Within r2SCAN meta-GGA, Au6Cd8Al (space group R-3) is found to have a bulk modulus of 90 GPa.
Within r2SCAN meta-GGA, Ti5Re4Al (space group P4/mmm) is found to have a bulk modulus of 198 GPa.
half-Heusler ScPtSb (space group F-43m) was studied in r2SCAN meta-GGA, where its bulk modulus equals 124 GPa.
TbRhIn (space group P-62m) was studied in r2SCAN meta-GGA, where its bulk modulus equals 107 GPa.
Within r2SCAN meta-GGA, Cu3In2 (space group P-3m1) is found to have a bulk modulus of 100 GPa.
Within DFT (PBEsol), LaMgBi2 (space group P4/nmm) is found to have a bulk modulus of 50 GPa.
Sc5MgAl4 (space group P4/mmm) was studied in r2SCAN meta-GGA, where its bulk modulus equals 74 GPa.
Within DFT (PBEsol), TiTaSe (space group P4/nmm) is found to have a bulk modulus of 69 GPa.
Within r2SCAN+U, Mn3Cr2Ge3O12 (space group Ia-3d) is found to have a bulk modulus of 151 GPa.
ZrSnSe4 (space group P2/m) was studied in r2SCAN meta-GGA, where its bulk modulus equals 22 GPa.
MgCdGe2P4 (space group I-4) was studied in r2SCAN meta-GGA, where its bulk modulus equals 73 GPa.
Within r2SCAN+rVV10, BaSrZn (space group P4/nmm) is found to have a bulk modulus of 18 GPa.
Within r2SCAN+rVV10, InSb3Se6 (space group R3m) is found to have a bulk modulus of 36 GPa.
Sc3Be2Si4 (space group C2/m) was studied in r2SCAN meta-GGA, where its bulk modulus equals 108 GPa.
LuHf5Si4 (space group Amm2) was studied in r2SCAN meta-GGA, where its bulk modulus equals 135 GPa.
Within r2SCAN meta-GGA, MnPt2Se6 (space group C2/m) is found to have a bulk modulus of 70 GPa.
Within r2SCAN+rVV10, KSc5Se8 (space group C2/m) is found to have a bulk modulus of 45 GPa.
Pd3Sn2As (space group Cmc2_1) was studied in r2SCAN meta-GGA, where its bulk modulus equals 116 GPa.
Within r2SCAN+rVV10, Li3Sn4Se8 (space group C2/m) is found to have a bulk modulus of 45 GPa.
Within r2SCAN+rVV10, Sn2Si2O7 (space group P-1) is found to have a bulk modulus of 105 GPa.
Within DFT (PBEsol), La2Ru2Si2C (space group C2/m) is found to have a bulk modulus of 102 GPa.
Within r2SCAN meta-GGA, La3Ir3Si2 (space group Pnma) is found to have a bulk modulus of 88 GPa.
SrPd2As2 (space group I4/mmm) was studied in DFT (PBEsol), where its bulk modulus equals 93 GPa.
Within r2SCAN meta-GGA, TbNi6Ge4 (space group P-6m2) is found to have a bulk modulus of 165 GPa.
Tm3Ni2Hg2 (space group Cmmm) was studied in r2SCAN+rVV10, where its bulk modulus equals 92 GPa.
Within r2SCAN+rVV10, Cd5Te4S (space group P3m1) is found to have a bulk modulus of 45 GPa.
Pd (space group Fm-3m) was studied in r2SCAN meta-GGA, where its bulk modulus equals 184 GPa. Experimentally, it has a bulk modulus of 180.8 GPa (300 K).
Er4CdS7 (space group Cm) was studied in r2SCAN+rVV10, where its bulk modulus equals 86 GPa.
ferroelectric strontium bismuth niobate was studied in r2SCAN+rVV10, where its bulk modulus equals 74 GPa.
Within r2SCAN meta-GGA, AgGaSnS4 (space group I-4) is found to have a bulk modulus of 35 GPa.
Y3As2Te (space group I4/mmm) was studied in r2SCAN meta-GGA, where its bulk modulus equals 76 GPa.
Cu4TiSe4 (space group P-43m) was studied in r2SCAN meta-GGA, where its bulk modulus equals 72 GPa.